Crystal; Symmetry; Case; Functional; Remark; Result; observed
MgSn3O4; C2/m, no. 12; -; MACE-MPA-0+D3(BJ) (machine-learned potential); -; min. optical phonon freq. at Γ (imag. as negative) 51.54 cm-1; -
Pt9AuCu2; P4/mmm, no. 123; Va(Pt)× defect (site 4 of 4), supercell size: 48 atoms, reference: pure elements; PET-OMat-S (machine-learned potential); -; E_form 1.12 eV; -
CoAlSi; F-43m, no. 216; Al(Si)× defect, 24 atoms/cell; rev-vdW-DF2; -; average DOS within approximately ±0.4 eV of the Fermi level 0.631 states/eV per atom; -
ordered Zr0.5Ti0.5S2; P2/m, no. 10; isolated sheet, 1 monolayer; MACE-MPA-0+D3(BJ) (machine-learned potential); -; cleaving energy 0.43 J/m²; -
β-boron oxide (010) surface; -; t_film = 4.6 Å; PBEsol; -; surface energy per unit area 0.67 J/m²; B2O3 (phase not stated): mean surface energy 0.096 J/m² (solid)
cubic strontium germanate; -; Ta(Sr) defect, 1 in every 8 substituted; MACE-MPA-0+D3(BJ) (machine-learned potential); -; substitution energy E_sub 3.85 eV; -
Pt3Cu5; Cmmm; neutral Cu-on-Pt antisite (next to 10 Cu and 2 Pt), 32-atom cell, Pt-rich; r²SCAN+rVV10+SOC; doubtful: it includes the strain energy of another functional's geometry; E_form 0.51 eV; -
Ca4Po3Te; Pm-3m, no. 221; -; WC; doubtful: it includes the strain energy of another functional's geometry; enthalpy of mixing ΔH_mix from the Fm-3m end members CaPo and CaTe 4.565 meV per atom; -